Compound  Space group  Method  Remark  Result
BaSrPt2Ge6  Amm2  r²SCAN+rVV10  -  average DOS within approximately ±0.4 eV of the Fermi level 0.317 states/eV per atom
BaO6SrTeZn  Cm  HSE06  doubtful: it includes the strain energy of another functional's geometry  energy of mixing ΔE_mix (reference states: Sr2ZnTeO6 and Ba2ZnTeO6, both in space group C2/m) 12.05 meV/atom
Cl4CuSc  I-4  r2SCAN  -  formation enthalpy -1.72 eV atom⁻¹
InO3Sb  R3c  vdW-DF  -  formation enthalpy -1.50 eV atom⁻¹
C2VW  P-6  PBEsol  -  bulk modulus K 311 GPa
Ni3O5Se  R3  PBEsol+U+SOC  -  net spin moment 0.67 μB per atom
Ba2Ca2GeO8Si  Pm  r2SCAN  -  formation enthalpy -2.97 eV atom⁻¹
Na2O2Pd  R-3m  HSE06  -  softest optical mode frequency at q = 0 (negative if unstable) -206.1 cm^-1